formula; symmetry; system; experiment; method; remark; result
Ta2Nb2Mo2C3; C2/m; -; -; GGA-PBEsol; -; "lattice constant a 11.06 Å; lattice constant b 3.081 Å; lattice constant c 7.149 Å; density 10.84 g/cm³; mean distance to the nearest neighbour 2.137 Å; β of the conventional cell 102.8 °"
Au; Fm-3m; under 8 GPa; "Au (ccp, Fm-3m) at ambient pressure: density = 19.32 g/cm³ (293 K); Au (face-centered cubic, Fm-3m) at ambient pressure: a = 4.07 Å (293 K, printed as angstrom, possibly old kX scale)"; GGA-PBEsol; -; "lattice constant a 4.025 Å; density 20.06 g/cm³; mean distance to the nearest neighbour 2.846 Å; shortest distance from Au to its first shell of neighbours 2.846 Å; longest distance from Au to its first shell of neighbours 2.846 Å; change in volume -4.001 %"
La2O3; P6/mmm; -1% biaxial strain in the (0001) plane; unstrained La2O3 (P-3m1): density = 6500 kg/m³; GGA-PBEsol; -; "lattice constant a 6.236 Å; lattice constant c 3.264 Å; density 4.921 g/cm³; mean distance to the nearest neighbour 2.430 Å; shortest distance from O to its first shell of neighbours 2.430 Å; longest distance from O to its first shell of neighbours 2.430 Å"
V2SSe2; P-3m1; under 2 GPa; -; PBE+D3(BJ); -; "lattice constant a 3.468 Å; density 4.760 g/cm³; mean distance to the nearest neighbour 2.262 Å; shortest distance from V to its first shell of neighbours 2.157 Å; longest distance from V to its first shell of neighbours 2.419 Å"
alpha-Ta2C; P-3m1; -; a = 3.1, c = 4.94 Å (CdI2 type (C6)), density = 15.04 g/cm³ (X-ray); GGA-PBEsol; -; "lattice constant a 3.098 Å; lattice constant c 4.924 Å; density 15.17 g/cm³; mean distance to the nearest neighbour 2.180 Å; shortest distance from Ta to its first shell of neighbours 2.180 Å; longest distance from Ta to its first shell of neighbours 2.180 Å"
Y2Zr3Al3; Amm2; biaxially strained by +2% in the (010) plane; -; GGA-PBE; -; "lattice constant a 5.107 Å; lattice constant b 6.357 Å; lattice constant c 11.29 Å; density 4.824 g/cm³; mean distance to the nearest neighbour 3.000 Å; shortest distance from Al to its first shell of neighbours 2.943 Å"
ZrFe6Si6; Cmmm; +2.25% uniaxial strain along [1-100]; -; GGA-PBE; doubtful; "lattice constant a 4.866 Å; lattice constant b 8.676 Å; lattice constant c 7.766 Å; density 6.024 g/cm³; mean distance to the nearest neighbour 2.422 Å; shortest distance from Fe to its first shell of neighbours 2.398 Å"
ordered Sn0.25Ge0.375Si0.375; P3m1; -; -; GGA-PBE; -; "lattice constant a 4.124 Å; lattice constant c 13.72 Å; density 4.433 g/cm³; mean distance to the nearest neighbour 2.500 Å"
Mg2ZnO3; P3m1; -1.6% biaxial strain in the (0001) plane; -; DFT-LDA; -; "lattice constant a 3.187 Å; lattice constant c 15.45 Å; density 3.960 g/cm³; mean distance to the nearest neighbour 1.941 Å; shortest distance from O to its first shell of neighbours 1.930 Å; longest distance from O to its first shell of neighbours 1.961 Å"
ordered Hf0.75Zr0.25O2; Pmm2; uniaxially strained by +1% along [010]; -; GGA-PBE; -; "lattice constant a 3.576 Å; lattice constant b 7.265 Å; lattice constant c 5.238 Å; density 9.210 g/cm³; mean distance to the nearest neighbour 2.066 Å; shortest distance from O to its first shell of neighbours 2.058 Å"
Ga3V3N8; P-6; -2% biaxial strain in the (0001) plane; -; GGA-PBEsol; -; "lattice constant a 7.975 Å; lattice constant c 3.184 Å; density 4.489 g/cm³; mean distance to the nearest neighbour 1.779 Å; shortest distance from Ga to its first shell of neighbours 1.818 Å; longest distance from Ga to its first shell of neighbours 1.964 Å"
CuO; P4_2/mmc; uniaxially strained by +0.75% along [001]; unstrained CuO (monoclinic, C2/c): density = 6.45 g/cm³ (293 K); GGA-PBE; -; "lattice constant a 2.943 Å; lattice constant c 5.199 Å; density 5.867 g/cm³; mean distance to the nearest neighbour 1.963 Å; shortest distance from Cu to its first shell of neighbours 1.963 Å; longest distance from Cu to its first shell of neighbours 1.963 Å"
MoReS3Se; -; two-dimensional (2D) nanosheet, uniaxial strain ε_xx = +1.5%, x ∥ shortest lattice vector; -; GGA-PBEsol; -; "lattice constant a 3.156 Å; lattice constant b 5.518 Å; mean distance to the nearest neighbour 2.399 Å; height between the outermost atoms 3.288 Å; shortest distance from Se to its first shell of neighbours 2.534 Å; longest distance from Se to its first shell of neighbours 2.562 Å"
TiNbCo4; F-43m; -; -; DFT-LDA; -; "lattice constant a 6.532 Å; density 8.973 g/cm³; mean distance to the nearest neighbour 2.434 Å"
Fe2Co3PtNi6; Pm; +1% biaxial strain in the (010) plane; -; GGA-PBEsol; -; "lattice constant a 5.039 Å; lattice constant b 3.469 Å; lattice constant c 7.964 Å; density 10.48 g/cm³; mean distance to the nearest neighbour 2.462 Å; shortest distance from Co to its first shell of neighbours 2.455 Å"
SiO2; C2/c; -; SiO2 (amorphous, fused quartz): density = 2.2 g/cm³ (298 K); GGA-PBE; -; "lattice constant a 8.961 Å; lattice constant b 5.021 Å; lattice constant c 8.951 Å; density 2.133 g/cm³; mean distance to the nearest neighbour 1.620 Å; β of the conventional cell 111.7 °"
ordered CoGe0.5Si0.5; P2_1; biaxially strained by +1% in the (001) plane; -; GGA-PBEsol; -; "lattice constant a 4.519 Å; lattice constant b 4.521 Å; lattice constant c 4.448 Å; density 7.988 g/cm³; mean distance to the nearest neighbour 2.324 Å; shortest distance from Si to its first shell of neighbours 2.298 Å"
MnZnOS; P3m1; uniaxially strained by -0.75% along [0001]; -; GGA-PBE; -; "lattice constant a 3.656 Å; lattice constant c 5.774 Å; density 4.184 g/cm³; mean distance to the nearest neighbour 2.112 Å; shortest distance from Mn to its first shell of neighbours 2.155 Å; longest distance from Mn to its first shell of neighbours 2.155 Å"
SrVGe2O7; Cmcm; -; -; PBE+U; -; "lattice constant a 5.528 Å; lattice constant b 15.59 Å; lattice constant c 7.343 Å"
PdNiGe2; P21/m; +3% biaxial strain in the (001) plane; -; DFT-LDA; -; "lattice constant a 5.673 Å; lattice constant b 3.571 Å; lattice constant c 5.724 Å; density 8.890 g/cm³; mean distance to the nearest neighbour 2.384 Å; shortest distance from Ni to its first shell of neighbours 2.316 Å"
Pt2NiPdGe2Si2; Pm; -; -; GGA-PBEsol; -; "lattice constant a 5.491 Å; lattice constant b 3.554 Å; lattice constant c 6.049 Å; density 10.64 g/cm³; mean distance to the nearest neighbour 2.401 Å; β of the conventional cell 90.10 °"
CoNiAl2; Pmm2; uniaxially strained by -0.5% along [001]; -; GGA-PBE; -; "lattice constant a 2.691 Å; lattice constant b 3.669 Å; lattice constant c 5.022 Å; density 5.747 g/cm³; mean distance to the nearest neighbour 2.450 Å; shortest distance from Al to its first shell of neighbours 2.436 Å"
CdHgZn2Se4; P3m1; +2% biaxial strain in the (0001) plane; -; GGA-PBEsol; -; "lattice constant a 4.218 Å; lattice constant c 13.53 Å; density 6.051 g/cm³; mean distance to the nearest neighbour 2.527 Å; shortest distance from Cd to its first shell of neighbours 2.616 Å; longest distance from Cd to its first shell of neighbours 2.629 Å"
ordered Ga0.625Al0.375As0.25Sb0.75; Pm; uniaxially strained by +2.4% along [010]; -; GGA-PBEsol; -; "lattice constant a 7.277 Å; lattice constant b 4.355 Å; lattice constant c 13.93 Å; density 4.928 g/cm³; mean distance to the nearest neighbour 2.574 Å; shortest distance from As to its first shell of neighbours 2.478 Å"
K6ZnTe4; P6_3mc; biaxially strained by -1% in the (0001) plane; -; GGA-PBE; -; "lattice constant a 10.87 Å; lattice constant c 8.565 Å; density 3.069 g/cm³; mean distance to the nearest neighbour 3.169 Å; shortest distance from Zn to its first shell of neighbours 2.744 Å; longest distance from Zn to its first shell of neighbours 2.763 Å"
CoNi2Cu; R3m; uniaxially strained by -1.2% along [11-20]; -; GGA-PBE; -; "lattice constant a 2.498 Å; lattice constant c 24.79 Å; density 8.994 g/cm³; mean distance to the nearest neighbour 2.462 Å; shortest distance from Ni to its first shell of neighbours 2.458 Å; longest distance from Ni to its first shell of neighbours 2.539 Å"
ordered WSe1.25Te0.75; P3m1; -; -; PBE+D3(BJ); -; "lattice constant a 3.360 Å; lattice constant c 26.31 Å; density 9.764 g/cm³; mean distance to the nearest neighbour 2.588 Å"
TiPtSi2; Pmn2_1; -; -; GGA-PBE; -; "lattice constant a 4.042 Å; lattice constant b 5.657 Å; lattice constant c 5.112 Å; density 8.497 g/cm³; mean distance to the nearest neighbour 2.563 Å; shortest distance from Ti to its first shell of neighbours 2.631 Å"
ordered MgSn0.5Si0.5O3; R3; uniaxially strained by +2.4% along [0001]; -; GGA-PBE; -; "lattice constant a 5.070 Å; lattice constant c 14.11 Å; density 4.622 g/cm³; mean distance to the nearest neighbour 1.904 Å; shortest distance from Sn to its first shell of neighbours 2.044 Å; longest distance from Sn to its first shell of neighbours 2.133 Å"
TbTiFe11C; Imm2; -; -; GGA-PBE; -; "lattice constant a 4.836 Å; lattice constant b 8.535 Å; lattice constant c 8.475 Å"
InS; I4/mcm; uniaxially strained by +0.75% along [110]; unstrained InS (orthorhombic, Pnnm): density = 5.2 g/cm³ (298 K); r²SCAN; -; "lattice constant a 7.893 Å; lattice constant c 6.605 Å; density 4.742 g/cm³; mean distance to the nearest neighbour 2.696 Å; shortest distance from S to its first shell of neighbours 2.494 Å; longest distance from S to its first shell of neighbours 2.495 Å"
LaYAl2O6; Imm2; biaxially strained by +1.5% in the (001) plane; -; GGA-PBE; -; "lattice constant a 5.421 Å; lattice constant b 7.665 Å; lattice constant c 5.315 Å; density 5.681 g/cm³; mean distance to the nearest neighbour 2.009 Å; shortest distance from O to its first shell of neighbours 1.922 Å"